Computed values

Q: What does DFT (r2SCAN) give for NdRhSi2 (Cmcm)?
A: The K_0 is 127 GPa.